Calculated properties

According to r2SCAN meta-GGA, W_{Hf} in monoclinic HfO2 (net spin 2 μB at charge 0 and 3 μB at charge -1) (remark: such energies were too low in their lab check) has a vertical photoionization energy (electron release from charge -1) of 1.70 eV.